Computed values

## MoFe in Pm-3m, no. 221, 1 + 1 superlattice
EAM (force field) results
volume per atom: 13.6 Å³ per atom